{"compound": "hydroxylated monoclinic ZrO2 (-111) surface, 4.5 bridging OH/nm², with the reaction product of O-H* + MoOF4 → O-MoOF3* + HF", "system": "H2 adsorbed, lateral cell area: 1.33 nm²", "method": "r²SCAN+rVV10", "remark": "includes a rearrangement of the surface", "shortest adsorbate–surface H–Zr distance (H of the adsorbate, Zr of the surface) [Å]": 2.50, "total Bader charge of the adsorbed molecule [e]": 0.01}